First-principles data

| compound | theory | net QTAIM charge on the adsorbate [e] | ΔΦ upon adsorption (1 adsorbate per 1.35 nm²) [eV] | highest harmonic wavenumber of the adsorbate [cm^-1] |
|---|---|---|---|---|
| NH on Ru(10-15) | rev-vdW-DF2 | -0.65 | -0.16 | 3376 |